Y2Sc2O (space group P4/mmm), Zr_Sc (12-fold site), 1 in 12 by DFT (r2SCAN) => density of states within about 0.4 eV of the Fermi energy 1.050 states/eV per atom
Mg2Ir3Zn3 (space group Amm2), Ag_Ir (site 2 of 2), 1 in 9 by hybrid DFT (HSE06) => density of states within about 0.4 eV of the Fermi energy 0.232 states/eV per atom
Li5ZnCu (space group C2) by DFT (PBEsol) => density of states within about 0.4 eV of the Fermi energy 0.374 states/eV per atom
Hf4Co7Ge6 (space group Im-3m), Ni_Co (6-fold site), 7.14% Ni by optB88-vdW => density of states within about 0.4 eV of the Fermi energy 0.547 states/eV per atom
Zr3Pd4 (space group R-3) by rev-vdW-DF2 => density of states within about 0.4 eV of the Fermi energy 0.805 states/eV per atom
Ga3B15P16O2 (space group P3), far pair by LAK => density of states within about 0.4 eV of the Fermi energy 0.094 states/eV per atom
CaTiSb2 (space group R-3m) by BEEF-vdW => density of states within about 0.4 eV of the Fermi energy 0.506 states/eV per atom
Sr3Al2Si2 (space group C2/m), Sn_Al, 1 in 10 by MS0 => density of states within about 0.4 eV of the Fermi energy 0.290 states/eV per atom
Mn2AgSnSe4 (space group I-42m), neutral Mn vacancy, 32-atom cell by DFT-LDA => density of states within about 0.4 eV of the Fermi energy 0.303 states/eV per atom, spin polarization near E_F -9.35 %, net spin magnetic moment per cell 3.801 μB, largest on-site spin moment 4.432 μB
Hf3AlP (space group Cmcm) by r2SCAN+SOC => density of states within about 0.4 eV of the Fermi energy 0.600 states/eV per atom
K3TiNb2O9 (space group P-3m1), Nb_K^× (site 2 of 2), 30-atom cell by hybrid DFT (HSE06) => density of states within about 0.4 eV of the Fermi energy 0.006 states/eV per atom
C15 TaV2 (space group Fd-3m), Pb_Ta, 1 in 8 by DFT-LDA => density of states within about 0.4 eV of the Fermi energy 1.098 states/eV per atom